When the (001) surface of SrCaAg (C2/m) (14.5 Å film) is calculated with r2SCAN+D3(BJ), the workfunction is 2.7 eV. When the (11-20) surface of CoAu2AgIn (P3m1) (8.7 Å film) is calculated with r2SCAN+rVV10 (remark: doubtful: the cells may differ in a second way, such as a distortion that only some of them made, so their differences needn't come from the stated change), the workfunction is 4.6 eV. When the Mg3HfNi4 (110) surface (P4/mmm) (4.3 Å film) is calculated with GAM, the workfunction is 3.5 eV. We ran r2SCAN on the In3Te (110) surface (Pnma) (8.8 Å film) and found that its workfunction is 3.8 eV.